First-principles data

MgZn3S4 (space group Pmm2), (001) biaxial strain, ε = +3% by SevenNet-0 (machine-learned potential) => strain energy 8.818 meV/atom, avg. in-plane stress (+ = tension) 2.200 GPa
AuCuIn (space group Cmcm), +1% biaxial strain in the (001) plane by PET-MAD-S 1.6 (machine-learned potential) => volume 17 Å³ per atom
Ir2Au2Ga3Al3 (space group Pm) by LDA => volume 16 Å³ per atom
gallium monosulfide, sheet by RPBE => computed band gap 2.6 eV
MgCdZn2O4 (space group P3m1), -1% biaxial strain in the (11-20) plane by PBE => hole effective mass m_h* harmonically averaged over directions 0.775 m_0
SrNi3V4O12 (space group P-1) by PBE+U => magnetization M 0.1 μB per atom
Sr4Bi3 (space group I-43d), shear strain of +1.2% between the [110] and [001] directions by PBE+D4 (remark: doubtful) => density of states within about 0.4 eV of the Fermi energy 0.549 states/eV per atom
CoZnOSe (space group P3m1) by PBEsol => volume 16 Å³ per atom